According to r²SCAN, Ca3AgSi5 (P-62m) has a mass per unit volume of 3.24 g/cm^3, a decomposition energy ΔEd (compound minus competing phases) of 28 meV per atom, a cohesive energy per atom of 4.07 eV/atom and a DOS(EF) of 0.24 per eV per atom. According to HSE06 (with r2SCAN's spin-orbit coupling added), Hg₆(PF₆)Te₄F₃ (No. 87) (gap: HSE06, wavelength: 589, thickness: 500) has a theoretical band gap with SOC of 3.14 eV and a theoretical lowest direct gap minus fundamental gap (SOC included) of 0.00 eV. At the r2SCAN, of the electrons alone, at long wavelengths level, NaVMoO₆ (No. 8) shows a refractive index of 1.987 and an optical anisotropy Δn of 0.366. At the r²SCAN level, rock-salt titanium(II) oxide shows a root-mean-square band velocity at EF of 4.77 10⁵ m/s. According to HSE06, full-Heusler Li₂CaSn has a theoretical smallest direct gap of 0.26 eV, a mass per unit volume of 3.46 g/cm^3 and a decomposition energy ΔEd (compound minus competing phases) of -55 meV per atom. At the r²SCAN level, LuTiNbO₆ (No. 143) shows a static εr of 32.2. At the HSE06 level, CsLiHfSe₃ (No. 63) shows a theoretical smallest direct gap of 1.94 eV. At the r2SCAN+rVV10 level, TbOBr (No. 166) shows an enthalpy of formation of -3.27 eV/atom. At the derived from a calculation of effective masses (r2SCAN on HSE06+D3's structure, without spin-orbit coupling) level, LaCdI5 (C2/m) shows a lightest in-plane electron effective mass (r2SCAN) of 0.76 m_e and a r2SCAN in-plane m*e,max/m*e,min of 7.5. According to r²SCAN, Sc₃PbC (No. 221) has a mean atomic volume of 18.8 Å^3/atom. At the r2SCAN, averaged at 300 K level, Cd₂ZnSi₂O₇ (No. 113) shows an average hole effective mass of 7.25 m_e. At the r²SCAN level, LiPt₃BeZn (No. 156) shows a total magnetic moment per atom of 0.00 μB per atom. At the r2SCAN+rVV10 level, barium beryllium fluoride (BaBeF₄) (No. 141) shows a mass per unit volume of 3.92 g/cm^3, a decomposition energy ΔEd (compound minus competing phases) of 96 meV per atom and a cohesive energy per atom of 5.50 eV/atom. At the r²SCAN level, SrPt₂Sb₂ (No. 129) shows a mass per unit volume of 10.23 g/cm^3, a decomposition energy ΔEd (compound minus competing phases) of 2 meV per atom, a cohesive energy per atom of 4.50 eV/atom and a DOS(EF) of 0.51 per eV per atom. According to a learned potential, on a structure that the potential relaxed and DFT didn't, Ta₄BTe₄ (No. 124) has a MLIP-relaxed volume (no DFT relaxation) of 27.49 Å^3/atom, a formation energy from a machine-learning potential on its own relaxed structure without DFT relaxation of -0.498 eV/atom and a machine-learned force field energy above the hull of competing phases (MLFF-optimised geometry, not optimised by DFT) of 41 meV per atom. According to r²SCAN, CoNiSiP (Pmc21) has an electron-phonon resistivity at 300 K of 19.8 micro-ohm cm. At the r²SCAN level, AgNbMoO6 (P21) (gap: G0W0, wavelength: 589, thickness: 500) shows a theoretical Kane energy at the minimum direct band gap of 0.11 eV. According to r²SCAN, Ca₂PdTiO₆ (No. 11) has a total magnetic moment per atom of 0.00 μB per atom. At the HSE06 level, MoSBr (No. 216) shows a theoretical E_gap of 1.79 eV. According to r2SCAN+rVV10, RaPdH₂ (No. 123) has a total magnetic moment per atom of 0.00 μB per atom. At the PBE level, platinum digermanide (PtGe₂) (No. 205) shows a mass per unit volume of 9.84 g/cm^3, a decomposition energy ΔEd (compound minus competing phases) of 81 meV per atom, a cohesive energy per atom of 4.60 eV/atom and a DOS(EF) of 0.52 per eV per atom. At the r2SCAN with independent particles and HSE06's gap, where absorption reaches 1 per μm level, AgMoO₂(AsO₄) (No. 19) shows a photon energy at which the absorption coefficient reaches 1 μm⁻¹ of 3.06 eV. According to r²SCAN, SrCu₄Se₄ (No. 166) has a mass per unit volume of 5.49 g/cm^3, a decomposition energy ΔEd (compound minus competing phases) of 102 meV per atom, a cohesive energy per atom of 3.63 eV/atom and a DOS(EF) of 0.60 per eV per atom. At the r²SCAN level, TiPN₃ (No. 38) (spin-unpolarized) shows an enthalpy of formation of -0.97 eV/atom. According to optB86b-vdW, Mg5Sb2Te2 (R-3m) has a total magnetic moment per atom of 0.00 μB per atom. At the r2SCAN+rVV10 level, Nb9Pd (R-3m) shows a hyperbolic bandwidth of 0.00 eV, a metric chroma (C*) of 6, a perceptual lightness L* of 84, an a* of 2, a b* color value (+ yellow, − blue) of 6 and a minimum plasma frequency over polarization directions of 4.05 eV. According to HSE06, SrV2O6 (Pnma) has a theoretical smallest direct gap of 4.31 eV. At the r2SCAN+rVV10 level, KLiBe₂F₆ (No. 4) shows a mass per unit volume of 2.49 g/cm^3 and a cohesive energy per atom of 4.94 eV/atom. According to r2SCAN+rVV10, La3Ge2IBr2 (C2/m) has an ωp,max of 2.91 eV and a ratio of the highest to the intermediate plasma energy ħω_p of 3.9. According to r²SCAN, CaMg₂Ge₂ (No. 139) has a mass per unit volume of 3.51 g/cm^3, a decomposition energy ΔEd (compound minus competing phases) of 44 meV per atom, a cohesive energy per atom of 3.13 eV/atom and a DOS(EF) of 0.28 per eV per atom. According to r2SCAN+rVV10, HBTeO₄ (No. 1) has a mass per unit volume of 4.56 g/cm^3, a decomposition energy ΔEd (compound minus competing phases) of 23 meV per atom and a cohesive energy per atom of 4.84 eV/atom. At the HSE06 level, CdInGaTe₄ (No. 82) shows a theoretical smallest direct gap of 1.32 eV.